With RPBE//rev-vdW-DF2, we obtain for the reaction RuCp2* → Ru(Cp)* + (Cp)* on Ru(10-15) (remark: DFT didn't follow the whole path) a reaction barrier measured from the adsorbed reactant of 0.13 eV and a saddle-point energy with respect to the gaseous reactant of -0.49 eV.